Compound  Symmetry  System  Method  Workfunction [eV]
HfTa₂C₂  P-3m1, trigonal  (01-12) facet  r2SCAN meta-GGA  3.79